Computed values

r2SCAN meta-GGA run on beta-LiPb (Pm-3m) finished: ε1 at 633 nm = -24, optical dielectric constant (imaginary part, 633 nm) = 2.0
r2SCAN meta-GGA run on InSn (Cmmm) finished: ε1 at 633 nm = -37, optical dielectric constant (imaginary part, 633 nm) = 31